{"formula": "gaseous tetrakis(dimethylamino)germane (Ge(NMe2)4)", "case": "C atom (bonded to 3 H and N; one of 8 alike), isolated molecule", "xc": "RPBE ΔSCF on r2SCAN+rVV10 geometries", "vacuum-referenced C 1s core-level binding energy calibrated against one experimental peak [eV]": 290.90, "C 1s core-level shift with respect to C bound to 4 H atoms in gaseous CH4 [eV]": 0.06}
{"formula": "aqueous cleavage of the As-O bond of As(OH)2-OAs(OH)2 (a cluster model of the native oxide of a III-V compound of As) by HF2⁻", "case": "3 further explicit waters, etchant at 1 mol/L, direct path with no adduct", "xc": "ωB97M-V/SMD//B3LYP-D4", "remark": "this method missed its lab check", "electronic energy change on forming the reactant complex from the isolated reactants [kJ/mol]": -61.2, "electronic energy of the transition state relative to the separated reactants (As-F forms, As-O breaks and H transfer) [kJ/mol]": 0.8, "electronic energy change from the isolated reactants to the product complex [kJ/mol]": -63.7}
{"formula": "fluorinated (-111) surface of monoclinic HfO2 with 18.3 F atoms per nm²", "case": "ligand transfer F* + B(CH3)3 → CH3* + BF(CH3)2, which hands CH3 to a top Hf atom (originally bonded to 5 F and 3 O), 1.31 nm² cell", "xc": "HSE06-D3(BJ)//r2SCAN+rVV10", "remark": "r2SCAN+rVV10 missed its lab check on barriers; the starting site has a lower form; the surface is metastable, as it has a lower form", "intrinsic barrier from the adsorbed state [eV]": 1.32, "ETS − E_separated reactants [eV]": 0.87, "Ea,rev (from the adsorbed products) [eV]": 0.29, "effective barrier including desorption, defined as the largest rise from any state to a later state [eV]": 1.32}
{"formula": "single gas-phase pair of neutral N and Ba atoms", "case": "lowest electronic state found, relative to the separate atoms", "xc": "scalar-relativistic PBE0", "remark": "not checked against measurements", "V(r = 0.5 Å) [eV]": 783.0, "V(r = 0.6 Å) [eV]": 447.3, "V(r = 0.7 Å) [eV]": 272.2, "V(r = 0.8 Å) [eV]": 171.3, "V(r = 0.9 Å) [eV]": 106.8, "V(r = 1 Å) [eV]": 64.74}
{"formula": "AlN(10-10), with one NH2 on each top Al and one H on each top N", "case": "surface Al atom (bonded to 4 N; 1.7 Å below the surface's top heavy atom; one of 6 alike)", "xc": "r2SCAN ΔSCF on r2SCAN+rVV10 geometries", "remark": "its lab check passed, but had no case like this; its calibration, in a metal, may not carry over", "vacuum-referenced Al 2p3/2 core-level binding energy calibrated against one experimental peak [eV]": 77.46}
{"formula": "clean Mo(110) surface", "case": "N atom (bonded to C and N, and to 2 Mo of the surface) of intact adsorbed benzotriazole, coverage 0.89 per nm²", "xc": "r2SCAN on r2SCAN+rVV10 geometries", "ground-state Bader charge of N [e]": -0.85, "Bader charge on N in the core-hole state, including the charge of the hole [e]": -0.91, "Bader electron gain ΔN of the adsorbate in response to core ionization (overestimates the transferred charge)": 0.85}
{"formula": "reaction Rh(cod)(Cp)* + O* → Rh(cyclo[CH2CH2CHCHCH2CHCHCH])(Cp)* + OH* on Rh(111) precovered with 5.1 O per nm²", "case": "1.57 nm² cell, cod: 1,5-cyclooctadiene", "xc": "optB88-vdW//rev-vdW-DF2", "remark": "the same calculation in rev-vdW-DF2 missed its lab check on clean surfaces' barriers; the clean surface's cell may differ in width; it binds differently on the clean surface", "ETS(covered) − ETS(clean), both relative to the gas phase [eV]": 0.46}
{"formula": "Lu3Pd4", "sg": "R-3, rhombohedral", "case": "r2SCAN structure", "xc": "r2SCAN + SOC", "(ρ₀λ)_a, constant mean free path [×10⁻¹⁶ Ω m²]": 22.5, "c-axis ρ₀λ figure of merit in the constant-mean-free-path approximation [×10⁻¹⁶ Ω m²]": 22.9, "resistivity-mean free path product ρλ in the constant-λ approximation (from the orientationally averaged conductivity) [×10⁻¹⁶ Ω m²]": 22.6}
{"formula": "tetragonal P42/nmc ZrO2 with Ge substituting 6.25% of the cations", "case": "clamped to the polar phase's (001) plane at +2% biaxial strain, in its own lowest orientation, one quasi-random Zr30Ge2O64 cell", "xc": "r²SCAN", "remark": "not checked against measurements; the tetragonal cell is distorted, and is tetragonal only on average", "one third of the trace of the optical dielectric tensor": 4.84}
{"formula": "β-Si3N4(0001) surface with 6.0 NH2/nm² and 6.0 NH/nm²", "case": "reaction N-SiCl3* + N2H4 → N-SiCl2(NHNH2)* + HCl (co-reactant's ligand exchange; following N-H* + SiCl4 → N-SiCl3* + HCl; the grafted Si is bonded to one NH of the surface), 1.50 nm² cell", "xc": "transition-state theory on r2SCAN+rVV10", "remark": "this method missed its lab check on barriers; the products lie above the transition state", "common logarithm of the barrier-crossing frequency per free site, in s⁻¹, from the gas at 1 Torr and 100 °C": -0.6, "common logarithm of the barrier-crossing frequency per free site, in s⁻¹, from the gas at 1 Torr and 200 °C": -0.3, "common logarithm of the barrier-crossing frequency per free site, in s⁻¹, from the gas at 1 Torr and 300 °C": -0.1, "common logarithm of the barrier-crossing frequency per free site, in s⁻¹, from the gas at 1 Torr and 400 °C": 0.1, "log₁₀ of the first-order rate constant for reaction from the adsorbed state, in s⁻¹, at 100 °C": 4.3, "log₁₀ of the first-order rate constant for reaction from the adsorbed state, in s⁻¹, at 200 °C": 6.2}
{"formula": "Sc adatom on ScSi(001) (CrB prototype, Sc/Si termination)", "case": "ideal cut", "xc": "r2SCAN + transition-state theory with r2SCAN vibrations", "remark": "this method missed its lab check on pure metals' adatoms; may include the magnetism of the slab's underside; uses lower magnetic states in which it wasn't relaxed", "log10 of the single-defect diffusivity transverse to [100] in cm² s⁻¹ at 300 °C": -16.0, "log10 of the surface diffusion coefficient for mass transport times layer thickness, δD_s in cm³/s, at 100 °C across [100] for the stoichiometric crystal": -52.5, "log10 of the surface diffusion coefficient for mass transport times layer thickness, δD_s in cm³/s, at 300 °C across [100] for the stoichiometric crystal": -37.3, "log10 of the surface diffusion coefficient for mass transport times layer thickness, δD_s in cm³/s, at 400 °C across [100] for the stoichiometric crystal": -33.1}
{"formula": "bond-breaking step that turns adsorbed AlHI2 into adsorbed AlI2 plus hydrogen adatom on Al/Ni-terminated NiAl(110)", "xc": "r2SCAN+rVV10//rev-vdW-DF2", "remark": "the same calculation in rev-vdW-DF2 missed its lab check", "reaction barrier measured from the adsorbed reactant [eV]": 0.07, "ETS − E(gas-phase reactant) [eV]": -2.43}
{"formula": "Σ11 (113)[1-10] symmetric tilt grain boundary in CsCl-type RuAl", "xc": "r²SCAN", "remark": "not checked against measurements", "grain boundary energy [J/m²]": 1.764, "excess volume divided by interface area, δV [Å]": 0.31}
{"formula": "clean (100)-oriented TiN surface", "case": "tetrakis(dimethylamido)zirconium adsorbed on a full inhibitor layer of bis(dimethylamino)dimethylsilane (bound by SiMe2(NMe2)2 → SiC4H12N* + C2H6N*; 1.1 per nm²), less one molecule per cell,, 1.78 nm² cell", "xc": "transition-state theory on r2SCAN+rVV10", "remark": "not checked against measurements; its electronic state is in doubt; with estimated vibrations", "molecular desorption activation energy from the local Arrhenius slope at 250 °C [eV]": 3.26, "log10 of the frequency factor for molecular desorption in s⁻¹ at 250 °C": 24.6, "base-10 logarithm of the rate constant for desorption of the intact molecule in s⁻¹ at 150 °C": -14.2, "base-10 logarithm of the rate constant for desorption of the intact molecule in s⁻¹ at 250 °C": -6.8, "base-10 logarithm of the rate constant for desorption of the intact molecule in s⁻¹ at 350 °C": -1.7}
{"formula": "a-InGaZnO (In:Ga:Zn = 3:1:1) with one O atom replaced by N", "case": "at an O site originally bonded to Zn at 1.91 Å, Zn at 1.94 Å, In at 2.10 Å", "xc": "HSE06", "remark": "a learned potential made the glass; not checked against measurements, and a related check on crystals missed; a single hole may be bound too weakly; one site in one model; may include the glass's own relaxation", "charge-state transition level (0/-1) under the CBM [eV]": 0.05, "charge-state transition level (0/-1) referenced to the VBM [eV]": 2.17}
{"formula": "ceria (CeO2)", "sg": "Fm-3m, cubic", "case": "H_{i}, with the pure elements as reservoirs", "xc": "HSE06", "remark": "not checked against measurements", "ΔHf (EF = E_VBM + Eg/2) [eV]": -0.40, "equilibrium charge state for a mid-gap Fermi level [e]": 1, "energy of formation for net charge +1 with the electron chemical potential at the VBM [eV]": -2.21, "energy of formation for net charge 0 with the electron chemical potential at the VBM [eV]": 0.71}
{"formula": "the reaction CH3C(CH)N* → CH3CCH* + N* on Si-terminated Mo3Si(110)", "xc": "harmonic transition-state theory on optB88-vdW//rev-vdW-DF2", "remark": "the same calculation in rev-vdW-DF2 missed its lab check on barriers", "log10 of the rate constant of the forward reaction in s⁻¹ at 200 °C": -0.5, "log10 of the rate constant of the forward reaction in s⁻¹ at 300 °C": 1.9, "log10 of the rate constant of the forward reaction in s⁻¹ at 400 °C": 3.6, "log10 of the site-normalized backward rate constant in s⁻¹ at unit coverages, 300 °C": 7.5}
{"formula": "surface reaction C2H4_ads → CH2CH_ads + H_ads on Ir(111) with 3.9 × 10¹⁴ cm⁻² of preadsorbed C", "case": "1.03 nm² cell", "xc": "RPBE//rev-vdW-DF2", "remark": "the layer rearranges into a lower form than its reference; the search may have missed a lower arrangement of the layer", "ETS − E(separately adsorbed products) [eV]": 0.35}
{"formula": "NO/h-BN (single molecule, free-standing monolayer, vacancy of one N and its three neighbours, 6 rim atoms replaced by O)", "xc": "transition-state theory on HSE06-D3(BJ) on r2SCAN+rVV10 geometries", "remark": "not checked against measurements; a lower site may be missing; rough, by a factor of ten or more; no tunnelling", "log10 of the permeation rate per pore in s⁻¹ from the gas at 1 bar and 25 °C": -6.7, "log10 of the permeation rate per pore in s⁻¹ from the gas at 1 bar and 400 °C": -0.4}
{"formula": "Ta_Al at the 180° (11-20) domain wall in wurtzite AlN", "case": "the armchair inversion boundary, charge +2, one defect per 107 Å² of wall, wall moving held flat", "xc": "PBEsol on r2SCAN+rVV10 geometries", "remark": "not checked against measurements", "ΔE‡ for motion of the undefected domain wall, same area of wall [eV]": 1.873}
{"formula": "amorphous InGaZnO4", "case": "O atom (bonded to 1 In, 1 Ga and 2 Zn; 3.12 Å from the defect) at an O vacancy holding one H (charge +1; as H on metal; the missing O was bonded to 3 In; nearest metals In at 2.0 Å, In at 2.1 Å, In at 2.3 Å, Zn at 3.1 Å and In at 3.1 Å)", "xc": "LAK on r2SCAN geometries", "remark": "such values missed their lab check; a learned potential made the glass", "¹⁷O quadrupolar coupling constant C_Q [MHz]": 2.12}
{"formula": "single gas-phase pair of neutral Zn and I atoms", "case": "lowest electronic state found", "xc": "scalar-relativistic r2SCAN", "energy of the second-lowest electron configuration found relative to the lowest at r = 0.45 Å [eV]": 0.13, "energy of the second-lowest electron configuration found relative to the lowest at r = 0.5 Å [eV]": 0.76, "energy of the second-lowest electron configuration found relative to the lowest at r = 0.6 Å [eV]": 0.61, "energy of the second-lowest electron configuration found relative to the lowest at r = 0.7 Å [eV]": 0.46}
{"formula": "rutile TiO2 with 2 Al for Ti and 1 O vacancy in 16 formula units", "case": "lowest arrangement found, (101) film at +1% biaxial strain, space group P1, the ideal rutile cell's axes", "xc": "LDA", "remark": "not checked against measurements; the rutile cell can't hold a distortion that may lower it; for one orientation of the dopants", "lattice constant a [Å]": 4.560, "cell parameter along the b axis [Å]": 4.582, "c-axis length [Å]": 2.905, "volume per f.u. [Å3]": 30.34, "maximum deviation of the cell angles from 90° [degrees]": 1.1}
{"formula": "amorphous indium gallium oxide with an atomic In:Ga ratio of 1:1", "case": "Ga atom (bonded to 5 O; 2.70 Å from the defect) at interstitial H (charge -1; as a hydroxyl; nearest metals Ga at 2.4 Å, Ga at 2.5 Å, In at 2.7 Å, In at 2.7 Å and Ga at 2.7 Å)", "xc": "r²SCAN", "remark": "not checked against measurements; a learned potential made the glass; metals trap two of the electrons, and in HSE06 such forms are almost never as stable as charge +1; includes a lasting rearrangement of the glass; without the cell's charged background, about 0.2 eV higher per unit of positive charge; with the core hole its sign may differ", "initial-state gallium 1s core-electron binding energy minus its mean value in the film without defects [eV]": 0.20, "defect-induced initial-state shift in the Ga 1s binding energy of the same atom [eV]": 0.11}
{"formula": "F/Si0.5Ge0.5(100)-(2×1) at a coverage of one F on each dimer atom", "case": "etch step (*Ge)2(*GeF)SiF + HF(g) → (*Ge)(*GeF)SiF2 + *GeH (HF breaking the Si-Ge back bond), at the Si that starts bonded to F at 1.59, Ge at 2.38, Ge at 2.38 and Ge at 2.46 Å, whose 2.38 Å bond breaks, 1.22 nm² cell", "xc": "r2SCAN+rVV10", "remark": "one random arrangement of the alloy", "newly formed Si–F bond distance in the product state [Å]": 1.58, "newly formed Ge–H bond distance in the product state [Å]": 1.54}
{"formula": "Al0.75Sc0.25N (wurtzite), Ga content 8.33% of cation sites", "case": "(0001) film at +3% biaxial strain, one quasi-random Al32Sc12Ga4N48 cell", "xc": "r2SCAN+rVV10", "remark": "this method missed its lab check", "electromechanical coupling coefficient k_t² [%]": 28.7}
{"formula": "thiophene adsorbed on bare θ-TaN(0001), ending in Ta", "case": "coverage 1.12 per nm², intact", "xc": "r2SCAN+rVV10", "remark": "this method missed its lab check; the surface is metastable, as it has a lower form; at best metastable, as a reacted form is lower in r2SCAN+rVV10", "electronic adsorption energy ΔE_ads, exothermic negative [eV]": -4.12}
{"formula": "the gas-phase dissociation SiH2(thf) → SiH(thf) + H", "case": "thf: tetrahydrofuran", "xc": "ωB97M-V//ωB97X-D3(BJ)", "remark": "not checked against measurements", "bond dissociation energy at 0 K [eV]": 3.35}
{"formula": "bare Cu(111) vs. a-SiO2 (4.1 OH/nm²)", "case": "initial uptake of MoCl5 after the inhibitor (dimethylamino)trimethylsilane (100 Pa; a layer with a one-molecule gap in each cell wherever it stays), precursor at 10 Pa", "xc": "transition-state theory on r2SCAN+rVV10 (no better than guessing on published processes)", "remark": "this method missed its lab check on sticking probabilities; first steps on ideal surfaces, not a film's selectivity; one patch of a glass that a learned potential made; the slab has a lower form; this approach missed its lab check on selectivity", "lg of the substrate-to-substrate uptake rate ratio, Cu(111) divided by SiO2, T = 250 °C": 6.2}
{"formula": "O vacancy near an interface of the Hf0.5Zr0.5O2/SiO2/Si(001) stack", "case": "0.9 Å into the amorphous Hf0.5Zr0.5O2 from interface 3, the second interface of SiO2 with Hf0.5Zr0.5O2, at a site bonded to 1 Si + 2 Zr, Fermi level at the VBM of Si, against O2 molecules", "xc": "HSE06", "remark": "one site in one model; not checked against measurements", "formation energy, charge state +1 [eV]": 6.20, "formation energy, charge state 0 [eV]": 5.88, "formation energy, charge state -1 [eV]": 7.20}
{"formula": "Si32P4O74 model of phosphosilicate glass with one phosphorus atom per eight silicon atoms", "case": "reaction P-O + HF → P-F + H-O of one molecule with one P-O bond, at one 1.57 Å bond picked as typical, with the attacked P bonded to 4 O, and the leaving O to 1 P and 1 Si at an angle of 132° to the bond, with the molecule beside it, before it reacts", "xc": "r2SCAN+rVV10", "remark": "the glass is a bond-switching model", "Bader effective charge of the P being attacked [e]": 3.78, "partial charge (Bader) on the leaving O [e]": -1.59, "Bader charge on the F atom of the molecule [e]": -0.82, "atoms-in-molecules (AIM) net charge of the transferred hydrogen [e]": 0.75}
{"formula": "the gas-phase reaction Mo(NEt2)5 → Mo(NEt2)4 + NEt2", "xc": "PBE0-D3(BJ)", "d_reactant(Mo-N), leaving ligand [Å]": 2.047, "summed Wiberg-Mayer bond order to the departing ligand": 0.83, "relaxed bond stiffness (inverse compliance) of the bond being cleaved [N/m]": 225, "q_Bader(LG), reactant (LG = leaving group) [e]": -0.48, "non-ZPE-corrected dissociation energy to fragments in their unrelaxed geometries [kJ/mol]": 309}